Simulation summary

Be₂(BO₃)I in R3̄c / r²SCAN / B/G 2.28 / longitudinal sound velocity vL 6.39 km/s / transverse wave speed cT 3.36 km/s / vm 3.76 km/s / TD 458 K / amorphous limit of the lattice thermal conductivity 1.2 W/m-K
C3H4N4 in P-1 / r²SCAN+rVV10 / B/G 2.06 / longitudinal sound velocity vL 4.24 km/s / transverse wave speed cT 2.30 km/s / vm 2.57 km/s / TD 367 K / amorphous limit of the lattice thermal conductivity 1.1 W/m-K
Mn₅SnO₁₂ in C2/m / r²SCAN+U+rVV10 / B/G 1.49 / longitudinal sound velocity vL 5.46 km/s / transverse wave speed cT 3.25 km/s / vm 3.60 km/s / TD 484 K / amorphous limit of the lattice thermal conductivity 1.4 W/m-K
Zr₃Ti₂Al₄ in C2/m / r²SCAN (remark: metallic, and in good metals electrons carry most of the heat) / B/G 1.60 / longitudinal sound velocity vL 6.45 km/s / transverse wave speed cT 3.76 km/s / vm 4.17 km/s / TD 468 K / amorphous limit of the lattice thermal conductivity 1.1 W/m-K
Sr2CuO2(CO3) in I4/m / r²SCAN / B/G 2.22 / longitudinal sound velocity vL 5.65 km/s / transverse wave speed cT 3.00 km/s / vm 3.35 km/s / TD 428 K / amorphous limit of the lattice thermal conductivity 1.2 W/m-K
Ca₂InSi₂ in Cmmm / r²SCAN (remark: metallic, and in good metals electrons carry most of the heat) / B/G 1.44 / longitudinal sound velocity vL 5.19 km/s / transverse wave speed cT 3.11 km/s / vm 3.44 km/s / TD 355 K / amorphous limit of the lattice thermal conductivity 0.76 W/m-K
MnGaMoO₆ in P4₂nm / r²SCAN+U / B/G 1.94 / longitudinal sound velocity vL 8.28 km/s / transverse wave speed cT 4.58 km/s / vm 5.10 km/s / TD 702 K / amorphous limit of the lattice thermal conductivity 2.1 W/m-K
WMoTeSe₃ in P3m1 / r²SCAN+rVV10 / B/G 1.37 / longitudinal sound velocity vL 3.42 km/s / transverse wave speed cT 2.08 km/s / vm 2.30 km/s / TD 245 K / amorphous limit of the lattice thermal conductivity 0.54 W/m-K
PdAu₂Al₆ in Immm / r²SCAN (remark: metallic, and in good metals electrons carry most of the heat) / B/G 2.82 / longitudinal sound velocity vL 5.04 km/s / transverse wave speed cT 2.47 km/s / vm 2.78 km/s / TD 317 K / amorphous limit of the lattice thermal conductivity 0.81 W/m-K
YPdPb in P6̄2m / r²SCAN (remark: metallic, and in good metals electrons carry most of the heat) / B/G 2.28 / longitudinal sound velocity vL 3.84 km/s / transverse wave speed cT 2.02 km/s / vm 2.26 km/s / TD 238 K / amorphous limit of the lattice thermal conductivity 0.55 W/m-K
RbScCr₂O₈ in P3̄m1 / r²SCAN / B/G 1.62 / longitudinal sound velocity vL 4.58 km/s / transverse wave speed cT 2.67 km/s / vm 2.96 km/s / TD 342 K / amorphous limit of the lattice thermal conductivity 0.83 W/m-K
spinel MgMn₂O₄ in I4₁/amd / r²SCAN+U / B/G 2.36 / longitudinal sound velocity vL 7.26 km/s / transverse wave speed cT 3.78 km/s / vm 4.23 km/s / TD 567 K / amorphous limit of the lattice thermal conductivity 1.7 W/m-K
Mg2SiSe4 in I-42m / r²SCAN+rVV10 / B/G 2.52 / longitudinal sound velocity vL 3.82 km/s / transverse wave speed cT 1.94 km/s / vm 2.18 km/s / TD 218 K / amorphous limit of the lattice thermal conductivity 0.48 W/m-K
SrMg₄In₈ in I4/mmm / r²SCAN (remark: metallic, and in good metals electrons carry most of the heat) / B/G 3.07 / longitudinal sound velocity vL 3.29 km/s / transverse wave speed cT 1.57 km/s / vm 1.76 km/s / TD 179 K / amorphous limit of the lattice thermal conductivity 0.42 W/m-K
BaLaIr₄Ge₄ in P4/mmm / r²SCAN (remark: metallic, and in good metals electrons carry most of the heat) / B/G 1.45 / longitudinal sound velocity vL 4.03 km/s / transverse wave speed cT 2.42 km/s / vm 2.68 km/s / TD 294 K / amorphous limit of the lattice thermal conductivity 0.67 W/m-K
Ti₃Ta₂Ge₃ in P6₃/mcm / r²SCAN (remark: metallic, and in good metals electrons carry most of the heat) / B/G 2.32 / longitudinal sound velocity vL 5.21 km/s / transverse wave speed cT 2.72 km/s / vm 3.05 km/s / TD 355 K / amorphous limit of the lattice thermal conductivity 0.91 W/m-K